Computed values

formula & space group & case & theory & remark & result \\
\hline
Si(111):H (1 H per top Si) & - & etch step (*Si)3Si• + CCl4(g) → (*Si)3SiCl + CCl3(g) (the dangling bond taking Cl from CCl4), 1.15 nm² cell & r2SCAN+rVV10 & - & ZPE(adsorbed reactant state) − ZPE(separated reactants) 0.01 eV; zero-point energy correction to the reaction energy from separated reactants to separated products -0.01 eV \\
an isolated pair of neutral Be atoms & - & lowest electronic state found, spin-unrestricted & scalar-relativistic CCSD(T) & unlike r2SCAN's & net number of unpaired electrons at 1.8 Å 0.00 \\
adsorbed Mo monomer on W(110) stretched biaxially by 1.5% & - & - & GGA-PBEsol & not checked against measurements & hopping diffusion barrier E_hop along the lowest-barrier direction 0.833 eV \\
Si(001)-2x1:H & - & reaction SnCl4(g) + H* → SnCl3* + HCl(g) (exchange with a surface group; the two bonds swap partners) at a surface Ge atom next to Ge, 2.36 nm² cell & RPBE//r2SCAN+rVV10 & not checked against measurements; other bonds change too & Ea from the adsorbed state 1.41 eV; relative energy of the transition state (zero = separated reactants) 1.79 eV; reverse reaction barrier relative to the adsorbed product state 1.72 eV; effective energy barrier including the desorption step (largest climb from any state to any later state) 1.79 eV \\
the aqueous conversion of [Ti(OH)3(H2O)3] (octahedral, doublet) to [Ti(OH)3(H2O)] (tetrahedral, doublet) & - & balanced by liquid water & r2SCAN-D4/SMD//B3LYP-D4 with no outer waters & not checked against measurements & standard Gibbs energy change at 25 °C 19.1 kJ mol⁻¹ \\
CF2O* → CF2* + O* on Rh(211) & - & - & harmonic transition-state theory on RPBE//rev-vdW-DF2 & - & log10 of the forward rate coefficient in s⁻¹ at 200 °C 4.3; log10 of the forward rate coefficient in s⁻¹ at 300 °C 5.8; log10 of the forward rate coefficient in s⁻¹ at 400 °C 6.9; base-10 logarithm of the per-site reverse rate constant in s⁻¹ at 300 °C and unit coverages 1.6; common logarithm of the reaction probability per molecule striking the surface from the gas at 300 °C -11.3 \\
Si-N hydrolysis in SiF3-N(SiH3)2 (SiN cluster model, aqueous, ethylenediamine-assisted) & - & 3 further explicit waters, etchant at 1 mol/L, associative path & r2SCAN-D4/SMD//B3LYP-D4 & this method missed its lab check; the change with temperature is unreliable; ωB97M-V's Si-N barriers are far below those from measured etch rates & decadic logarithm of the Eyring–Polanyi rate per bond in s⁻¹ at 80 °C with etchant at 1 mol dm⁻³ 7.0 \\
gaseous SiI2 & - & name: diiodosilylene & binary-encounter-Bethe (BEB) theory on Hartree-Fock orbitals with an ωB97M-V threshold & not checked against measurements & rate coefficient for ionization by electron impact (Maxwell–Boltzmann distribution, k_BT_e = 2 eV) 8.4e-16 m³/s; rate coefficient for ionization by electron impact (Maxwell–Boltzmann distribution, k_BT_e = 3 eV) 5.8e-15 m³/s; rate coefficient for ionization by electron impact (Maxwell–Boltzmann distribution, k_BT_e = 5 eV) 3.1e-14 m³/s; rate coefficient for ionization by electron impact (Maxwell–Boltzmann distribution, k_BT_e = 10 eV) 1.3e-13 m³/s \\
an adlayer of atomic F on Ni/Si-terminated NiSi(010) (axes b < a < c) & - & 1.16 nm² cell & optB88-vdW//rev-vdW-DF2 & not checked against measurements; the surface itself rearranges & average formation energy per adsorbate at a coverage of 10.4 nm⁻², relative to gas-phase F2 -3.94 eV \\
hydroxylated monoclinic HfO2(-111), with 2.3 terminal OH and 2.3 bridging OH per nm² & - & Hf atom (in C5H6HfO; bonded to O and 5 C, and to 3 O of the surface) of the adsorbed product of the step (O)2Hf(C5H5)(NMe2)* + H2O → (O)2Hf(C5H5)(OH)* + HNMe2 (earlier: HfCp(NMe2)3 binds at O-H and loses NMe2 as HNMe2, then the grafted group loses NMe2 as HNMe2 to another O-H), coverage 0.76 per nm² & r2SCAN ΔSCF on r2SCAN+rVV10 geometries & its lab check passed, but had no case like this; its calibration, in a metal, may not carry over; the product may have lower forms; less sure for a transition metal in a compound & binding energy Eb of the hafnium 4f7/2 level with respect to the vacuum level of the surface without adsorbates (calibrated to one measured line) 21.16 eV \\
Ir & Fm-3m & La migration by the vacancy mechanism, on Ir's site, paired with a vacancy of Ir & r2SCAN meta-GGA & - & QB(La, TS) from Bader charge analysis 1.33 e; local magnetic moment on La in the transition state 0.0 μ_B; transition-state relaxation volume 10.2 Å³; minimum La-Ir distance at the transition state 2.68 Å \\
gaseous Ag(Me-amd) & - & name: (N,N'-dimethylacetamidinato)silver & ωB97X-D3(BJ) & - & Hirshfeld partial charge on silver 0.39 e; Hirshfeld charge on the N,N'-dimethylacetamidinato ligand -0.39 e \\